Crystal & Space group & System & Method & Remark & Result \\
\hline
ScNiAs & F-43m & (001) biaxial strain, ε = -0.5% & DFT-r2SCAN & - & lowest optical-branch frequency at the BZ center (negative for an imaginary mode) 209.3 1/cm; average lattice thermal conductivity at 300 K 15.64 W/(m·K); basal-plane (⊥ c) lattice thermal conductivity at T = 300 K 15.79 W/(m·K); lattice thermal conductivity parallel to c (300 K) 15.33 W/(m·K); average lattice thermal conductivity of the isotopically pure crystal at 300 K 16.14 W/(m·K) \\
BaSrHgP2 & Cmc2_1 & - & DFT-r2SCAN & - & lowest optical-branch frequency at the BZ center (negative for an imaginary mode) 47.09 1/cm \\
Ba2LaTaO6 & R-3 & +2.4% uniaxial strain along [1-100] & DFT-PBEsol & doubtful: the cells may differ in a second way, such as a distortion that only some of them made, so their differences needn't come from the stated change & lowest optical-branch frequency at the BZ center (negative for an imaginary mode) 76.04 1/cm \\
M-type yttrium tantalate & - & - & PET-OMAD-S (machine-learned potential) & - & lowest optical-branch frequency at the BZ center (negative for an imaginary mode) 115.3 1/cm \\
Cd4HgS4Te & Imm2 & (001) biaxial strain, ε = +2% & Stillinger-Weber (force field) & - & lowest optical-branch frequency at the BZ center (negative for an imaginary mode) 50.39 1/cm \\
YCuOSe & P4/nmm & at a pressure of 5 GPa & DFT-r2SCAN & - & lowest optical-branch frequency at the BZ center (negative for an imaginary mode) 72.32 1/cm; ε∞ (isotropic average) 7.057; direction-averaged n(0) 2.657; double refraction (ne − no) -0.193 \\
Cd3HgZn2Te6 & P3m1 & - & PET-OMat-S (machine-learned potential) & - & lowest optical-branch frequency at the BZ center (negative for an imaginary mode) 17.58 1/cm; average lattice thermal conductivity at 300 K 1.777 W/(m·K); basal-plane (⊥ c) lattice thermal conductivity at T = 300 K 1.940 W/(m·K); lattice thermal conductivity parallel to c (300 K) 1.452 W/(m·K); average lattice thermal conductivity of the isotopically pure crystal at 300 K 1.796 W/(m·K) \\
Nb3As & Pm-3n & - & DFT-HSE06 & - & lowest optical-branch frequency at the BZ center (negative for an imaginary mode) 129.8 1/cm \\